DFT results

With DFT-PBEsol, we obtain for diffusion of copper along the Σ3 (112)[1-10] symmetrical tilt grain boundary in face-centered cubic aluminum (remark: the same calculation in r2SCAN missed its lab check; may depend on the cell's width) a Cu_Al–V_Al pair migration barrier along [1-10] of 0.83 eV.